{"formula": "Mo at the symmetric Σ7 (213̄0)[0001] tilt GB in hexagonal close-packed Ru", "case": "substitutional at Ru site, 3.28 solute atoms/nm²", "xc": "r2SCAN", "d_min(Mo-Ru) [Å]": 2.64, "Bader partial charge on the Mo solute [e]": 0.81, "increase in normal expansion over the pure, solute-free grain boundary [Å]": 0.02}